Computed values

We ran scalar-relativistic ωB97M-V on an isolated system of one neutral krypton atom and one neutral lutetium atom (lowest electronic state found, classical scattering, repulsive part of the potential, vs. center-of-mass energy) (remark: not checked against measurements) and found that its σm at 100 eV is 5.15 Å², its σm at 300 eV is 3.18 Å², its σm at 1000 eV is 1.76 Å² and its σm at 3000 eV is 0.977 Å². When monoclinic (P21/c) ZrO2 with Ti on 12.5% of the cation sites (clamped to the polar phase's (111) plane at 0% biaxial strain, in its own lowest orientation, one quasi-random Zr28Ti4O64 cell) is calculated with r²SCAN+rVV10 (remark: the monoclinic phase is strongly distorted), the volume per cation site is 34.97 Å³ and the in-plane film stress, averaged over the two in-plane directions (tensile > 0) is 2.3 GPa. We ran ωB97M-V//ωB97X-D3(BJ) on the gas-phase dissociative electron attachment e⁻ + Hdmamp → CH2NMe2⁻ + (CH3)2COH (parent molecule: 1-dimethylamino-2-methyl-2-propanol) (remark: not checked against measurements) and found that its thermodynamic energy threshold E_thr at 0 K is 3.55 eV. We ran scalar-relativistic Hartree-Fock on an isolated pair of neutral F and Ta atoms (lowest electronic state found, relative to the separate atoms) (remark: not checked against measurements) and found that its energy relative to the separated atoms at R = 0.2 Å is 10257.1 eV, its energy relative to the separated atoms at R = 0.25 Å is 6282.7 eV, its energy relative to the separated atoms at R = 0.3 Å is 4065.1 eV, its energy relative to the separated atoms at R = 0.35 Å is 2698.4 eV, its energy relative to the separated atoms at R = 0.4 Å is 1852.4 eV and its energy relative to the separated atoms at R = 0.45 Å is 1313.9 eV. We ran HSE06-D3(BJ)//r²SCAN+rVV10 on the reaction [C2H5O]* + Hf(NMe2)4 → NMe2* + [C2H5O]Hf(NMe2)3 (Hf(NMe2)4 = tetrakis(dimethylamido)hafnium) at a full inhibitor layer of ethanol (bound by EtOH + OH* → C2H5O* + H2O; 4.5 per nm²) on hydroxylated monoclinic ZrO2(-111), with 4.5 bridging OH per nm² (1.33 nm² cell) (remark: not checked against measurements; from a constrained structure, not a true saddle) and found that its TS energy relative to separated reactants is 0.67 eV and its activation energy Ea referenced to the adsorbed state is 1.40 eV. When the second transition state in the aqueous cleavage of the Si-Cl bond of Si(SiH3)3-Cl (a cluster model of silicon after a halogen's etch) by water (helped by H3PO4) (3 further explicit waters, etchant at 1 mol/L, associative path; at this point: Si-Cl breaks and H transfer) is calculated with B3LYP-D4/C-PCM, the length of the Si–Cl bond to the leaving group is 2.826 angstrom and the imag. freq. (abs. value) is 560 1/cm. When B substitution for Si at the Σ11 (113)[1-10] symmetric tilt GB in fluorite NiSi2 (Γ = 1/0.72 atoms/nm²) is calculated with r²SCAN (remark: not checked against measurements), the solute-induced change in the work of separation per solute atom in the Rice-Wang model, lowest-energy site on either fracture surface (negative = embrittling) is 0.78 eV, the change in work of separation per unit area (solute at its most stable site on either fracture surface) is 0.17 J/m2 and the ΔE_seg,surf vs substitutional site in bulk NiSi2, most stable site on either fracture surface, negative if bound is -0.27 eV. When a cerium atom occupying a tungsten lattice site in 2H-WSe2 is calculated with r²SCAN+rVV10, the nearest-neighbour distance dNN of Ce (neighbour: Se), charge -1 is 2.71 angstrom and the displacement of Ce from the lattice site in charge state -1 is 0.02 angstrom.